Calculated properties

Mg2SnGeN4 in Pc / HSE06 (remark: doubtful: it includes the strain energy of another functional's geometry) / ΔE_mix vs. Pna21 MgGeN2 and Pna21 MgSnN2 5.757 meV/atom